rhombohedral MnB2SnO6 in R-3, neutral Sn(Mn), 40-atom simulation cell | r2SCAN meta-GGA | average outward breathing displacement of the defect's nearest neighbours: 0.141 Å | maximum host-atom displacement: 0.157 Å
Ca5Cu2In in Fmmm, neutral Ca vacancy (9-fold site), 32-atom cell | r2SCAN meta-GGA | average outward breathing displacement of the defect's nearest neighbours: -0.074 Å | maximum host-atom displacement: 0.395 Å
tetragonal Sc2VRh5B2 in P4/mbm, neutral Vac(Rh) (4-fold site), 40-atom simulation cell | r2SCAN meta-GGA | average outward breathing displacement of the defect's nearest neighbours: -0.086 Å | maximum host-atom displacement: 0.097 Å
monoclinic Cd3Zn2SSe4 in Cm, neutral Zn(Cd) (next to 4 Se), 30-atom simulation cell | r2SCAN meta-GGA | average outward breathing displacement of the defect's nearest neighbours: -0.156 Å | maximum host-atom displacement: 0.214 Å
hexagonal Nb2CN in P-6m2, neutral C(N), 32-atom simulation cell | r2SCAN meta-GGA | average outward breathing displacement of the defect's nearest neighbours: -0.013 Å | maximum host-atom displacement: 0.018 Å
tetragonal Be2CdHgTe4 in I-4, neutral V(Hg), 40-atom simulation cell | r2SCAN meta-GGA | average outward breathing displacement of the defect's nearest neighbours: -0.187 Å | maximum host-atom displacement: 0.209 Å
Mg2La3Pt2AuIn in Amm2, neutral Mg-on-In antisite, 36-atom cell | r2SCAN meta-GGA | average outward breathing displacement of the defect's nearest neighbours: -0.007 Å | maximum host-atom displacement: 0.080 Å
Ba3SrTa2O9 in P63/m, neutral Ba vacancy (12-fold site), 30-atom cell | r2SCAN meta-GGA | average outward breathing displacement of the defect's nearest neighbours: 0.089 Å | maximum host-atom displacement: 0.198 Å
hexagonal Y8Ni in P-62m, neutral V(Y) (13-fold site), 27-atom simulation cell | r2SCAN meta-GGA | average outward breathing displacement of the defect's nearest neighbours: -0.007 Å | maximum host-atom displacement: 0.231 Å
In2AlPSb2 in Cm, neutral P-on-Al antisite (next to 2 P and 2 Sb), 36-atom cell | r2SCAN meta-GGA | average outward breathing displacement of the defect's nearest neighbours: 0.018 Å | maximum host-atom displacement: 0.237 Å
tetragonal Au2Ag in I41/amd, neutral Ag(Au) (next to 4 Ag and 8 Au), 24-atom simulation cell | r2SCAN meta-GGA | average outward breathing displacement of the defect's nearest neighbours: -0.002 Å | maximum host-atom displacement: 0.012 Å
tetragonal Tl2PtCl5Br in I4mm, neutral V(Br), 36-atom simulation cell | HSE06 hybrid DFT | average outward breathing displacement of the defect's nearest neighbours: -0.074 Å | maximum host-atom displacement: 0.197 Å